Simulation summary

* tetragonal ClF₅ (I4): DFT-r2SCAN density 2.48 g/cm³, energy above competing phases 5 meV/atom, cohesive energy 1.61 eV/atom
* H6B8O15 (Aem2), (100) surface: r2SCAN+rVV10 surface energy 0.5 J/m²
* monoclinic NaFeGa₄O₈ (Pm): r2SCAN+U volume 11 Å³ per atom
* trigonal SnSbTe (P-3m1): r2SCAN+rVV10 shear modulus 18 GPa, Young's modulus 45 GPa
* monoclinic Ti₂SiN₄ (C2/m): DFT-r2SCAN calculated band gap 0.8 eV
* orthorhombic Ba₂BiCoO₅ (Pbcm): r2SCAN+U net magnetic moment 0.0 μB per atom
* monoclinic Ra₂BaIrO₆ (C2/m): DFT-r2SCAN net magnetic moment 0.0 μB per atom
* monoclinic KCN (Cc): DFT-r2SCAN bulk modulus 16 GPa [experimental value: KCN (NaCl type, Fm-3m): bulk modulus = 14.3 GPa]
* monoclinic Y₈Cu₄MnFe₃O₂₀ (Pm): r2SCAN+U gain of a spin spiral over the lowest collinear order 2.3 meV per magnetic atom, angle from collinear of the spiral's nearest spins that turn 79 °
* rhombohedral Zr₂Mn₃Be₁₄ (R-3m): DFT-r2SCAN bulk modulus 116 GPa
* BaIrTe3 (P4/nmm): DFT-r2SCAN net magnetic moment 0.0 μB per atom
* trigonal ZrBe₂C₂ (P-3m1): r2SCAN+rVV10 net magnetic moment 0.0 μB per atom
* tetragonal SrAl₃B (P4/mmm): DFT-r2SCAN net magnetic moment 0.0 μB per atom
* (AsF3)(BF3) (P1): r2SCAN+rVV10 density 3.00 g/cm³, energy above competing phases 8 meV/atom, cohesive energy 4.48 eV/atom
* monoclinic Zr₂Sb₂O₇ (Cc): DFT-r2SCAN net magnetic moment 0.0 μB per atom
* orthorhombic Cr₃BeP₂ (Pmc2₁): DFT-r2SCAN shear modulus 90 GPa, Young's modulus 214 GPa